Simulation summary

AM05 gives PdBiSb (space group P1̄, no. 2) a density of states within about 0.2 eV of the Fermi energy of 0.398 states/eV per atom.
HSE06@PBE predicts that a sheet of monoclinic indium monoselenide (2 monolayers) has an ionization energy of 5.77 eV.